DFT results

When Ni3PtGe2Si2 (#6) (biaxially strained by +3.6% in the (100) plane, cell otherwise fixed) is calculated with DFT (LDA), the theoretical band gap Eg is 0.00 eV.
We ran DFT-PBEsol on Al3Sc3YN7 (#160) (biaxial ε∥ = +3.6%, (0001) plane) and found that its strain component in the direction normal to (0001) is -1.435 %.